r2SCAN+rVV10 run on NaInGe2O6 (C2/c) finished: shear modulus = 43 GPa, Young's modulus = 112 GPa
r²SCAN run on Rb2HgSnTe4 (rubidium mercury tin telluride) (I-42m) finished: shear modulus = 10 GPa, Young's modulus = 24 GPa
r²SCAN run on LiCoMnO4 (lithium cobalt manganese oxide) (P4122) finished: shear modulus = 81 GPa, Young's modulus = 208 GPa
r²SCAN run on TiVGaC (titanium vanadium gallium carbide) (P-3m1) finished: shear modulus = 129 GPa, Young's modulus = 309 GPa
r²SCAN run on HfZrSb (hafnium zirconium antimonide) (I4/mmm) finished: shear modulus = 38 GPa, Young's modulus = 104 GPa
GGA-PBEsol run on CaAg2Ge2 (calcium silver germanide) (I4/mmm) finished: shear modulus = 32 GPa, Young's modulus = 85 GPa
r2SCAN+U run on Mg8V5O16 (magnesium vanadium oxide) (C2/m) finished: shear modulus = 108 GPa, Young's modulus = 263 GPa
r²SCAN run on intermetallic TiTa4W3 (Pmmm) finished: shear modulus = 82 GPa, Young's modulus = 218 GPa
r2SCAN+rVV10 run on Sc4GeTe3 (R-3m) finished: shear modulus = 42 GPa, Young's modulus = 105 GPa
r²SCAN run on Ca2(O2)F2 (C2/m) finished: shear modulus = 45 GPa, Young's modulus = 116 GPa
r²SCAN run on A15 Nb3Al finished: shear modulus = 32 GPa, Young's modulus = 90 GPa
r2SCAN+U run on Ca2BiVO6 (calcium bismuth vanadium oxide) (Cmc21) finished: shear modulus = 32 GPa, Young's modulus = 82 GPa
r²SCAN run on SrCa2Si6 (C2/m) finished: shear modulus = 39 GPa, Young's modulus = 97 GPa
r²SCAN run on intermetallic Y2Al3 (Fdd2) finished: shear modulus = 47 GPa, Young's modulus = 116 GPa
r²SCAN run on Zr4C2O (C2/m) finished: shear modulus = 108 GPa, Young's modulus = 268 GPa
r²SCAN run on CuAl3P2Se2 (P-4m2) finished: shear modulus = 39 GPa, Young's modulus = 102 GPa